Simulation summary

TiAlN₂ (I4₁/amd), Cu interstitial defect, chemically ordered alloy by optB86b-vdW on r2SCAN geometries (remark: not checked against measurements) => dissolution energy of Cu, referenced to bulk Cu 7.58 eV
densified vitreous SiO₂, one HCl molecule, energetically preferred site in one glass model, centered 2.78 Å from the nearest atom of the unperturbed network, closest approach H–O at 1.84 Å by PBE0-D3(BJ) on r2SCAN+rVV10 geometries (remark: not checked against measurements; the glass is a bond-switching model; for the intact gas, which may also react with the glass) => insertion energy (from the gas phase, negative when bound) 0.05 eV
Al_i in amorphous CaMgSi₂O₆, +3 charge state, Fermi level at the middle of the gap, averaged over supercells using the most stable site in each by r2SCAN+rVV10 on r2SCAN geometries (remark: not checked against measurements; a learned potential made the glass) => dissolution energy relative to bulk Al -2.47 eV, E_sol (ref. free Al atom) -6.21 eV
fluorine-doped silicate glass (SiOF) with 7 at% F (Si₃₆F₈O₆₈ supercell), one NO molecule, energetically preferred site in one glass model, centered 2.95 Å from the nearest atom of the unperturbed network, closest approach N–O at 2.88 Å by r2SCAN+rVV10 (remark: not checked against measurements; the glass is a bond-switching model; the search can miss sites where the gas takes an electron or reacts) => insertion energy (from the gas phase, negative when bound) -0.33 eV, change in zero-point energy on dissolution 0.03 eV
amorphous organosilicate dielectric (SiCOH) averaging 0.67 methyl groups per silicon atom (simulated as Si₂₇C₁₈O₄₅H₅₄), one CO molecule, energetically preferred site in one glass model, centered 3.08 Å from the nearest atom of the unperturbed network, closest approach O–H at 2.95 Å by r2SCAN on r2SCAN+rVV10 geometries (remark: not checked against measurements; the glass is a bond-switching model) => insertion energy (from the gas phase, negative when bound) -0.07 eV
CoAl (Pm3̄m), O bound to the Co vacancy, O coordinated by 1 Co and 4 Al, vacancy formation energy included, O from H₂O releasing H₂, removed Co referenced to elemental Co by PBEsol on rescaled r2SCAN geometries (remark: not checked against measurements; run without spin, though r2SCAN would give the crystal moments) => solution energy without ZPE correction 1.72 eV, ZPE-corrected solution energy (ZPE from r2SCAN) 1.50 eV
WSi₂ (I4/mmm), Pt replacing Si by RPBE on r2SCAN geometries (remark: not checked against measurements; may not be converged with the cell's size) => solution energy of Pt relative to bulk Pt and bulk Si 1.68 eV
TiAl₃ (I4/mmm), W replacing Ti by optB86b-vdW on r2SCAN geometries (remark: not checked against measurements) => solution energy of W relative to bulk W and bulk Ti 0.73 eV